Calculated properties

Formula & System & Method & Remark & Result \\
\hline
(010) 180° DW in polar Pca21-phase Hf0.5Zr0.5O2 & with the tetragonal pattern kept and the polar layers shifted by half a cell, cations ordered in planes that alternate along c, at +2% biaxial strain across the polar axis & HSE06 on r²SCAN+rVV10 geometries & not checked against measurements & calculated band gap (of a single domain, on the supercell's k-mesh) 5.59 eV; calculated band gap (with the walls, on the supercell's k-mesh) 5.58 eV; ΔE_VBM relative to a single domain 0.03 eV; conduction band edge relative to a single domain's 0.01 eV \\
C96H54 model of a-C:H at 36 at% H & one H2 molecule, at the minimum-energy site of one simulation cell, centre 2.67 Å from the closest atom of the guest-free glass, closest contact H···H = 2.69 Å & PBE0-D3(BJ) on r²SCAN+rVV10 geometries & not checked against measurements; the glass is a bond-switching model & insertion energy (from the gas phase, negative when bound) -0.17 eV \\
isolated neutral Ca–Ag diatomic system & lowest unrestricted SCF solution located & scalar-relativistic CCSD(T) & unlike r2SCAN's & number of excess majority-spin electrons at a distance of 0.6 Å 1 \\
a-HfO2 (6.7 OH/nm²) & reaction C5H13O3Si* + H2 → C5H14O3Si + H* at a full inhibitor layer of trimethoxy(propyl)silane (bound by Si(nPr)(OMe)3 + H* → SiC5H13O2* + CH4O; 2.5 per nm²), cell footprint 1.19 nm², gas pressure set to 10 Pa & transition-state theory on HSE06-D3(BJ)//r²SCAN+rVV10 & r2SCAN+rVV10 missed its lab check on layers' densities and losses; a higher saddle may lie on the way; an approximate top, which may be no true saddle; an unconfirmed saddle; one patch of a glass that a learned potential made; the loss may only thin the layer; the reference surface relaxed to a lower form; the saddle may be that of another motion; with estimated vibrations & log₁₀ of the net reaction rate per surface site (s⁻¹) at 150 °C, side reactions ignored -19.7; log₁₀ of the net reaction rate per surface site (s⁻¹) at 250 °C, side reactions ignored -13.8; log₁₀ of the net reaction rate per surface site (s⁻¹) at 350 °C, side reactions ignored -10.2; log₁₀ of the net reaction rate per surface site (s⁻¹) at 450 °C, side reactions ignored -8.3 \\